Computed values

| Compound | Space group | System | Functional | Result |
|---|---|---|---|---|
| KBiW₂O₈ | No. 15 | absolute temperature 300 K | r²SCAN | single-grain lattice thermal conductivity κ_l (a axis, 100 nm grain) 1.4 W/(m K); b-axis lattice thermal conductivity of a single 100 nm grain 0.98 W/(m K); c-axis κ_ph within one 100 nm crystallite 1.8 W/(m K) |
| Y₂Au₃GaAl₄ | No. 115 | - | PBEsol + SOC | ħω_ph at 50% of cumulative ρ(77 K) 8.7 meV |
| ZnMoN₂ | No. 194 | - | r²SCAN | distance to the convex hull 22 meV/atom; cohesive energy E_c 4.59 eV atom⁻¹; crystallographic density D_x 8.05 g/cm3 |
| Y₄N₂Te₂S | No. 12 | - | r²SCAN | electron–LO-phonon coupling constant α_e 1.35; electron-polaron binding energy E_b 55 meV; polaronic electron mass 0.86 mₑ; Fröhlich α (holes) 1.13; binding energy of the hole polaron 46 meV; effective mass of the hole polaron 0.52 mₑ |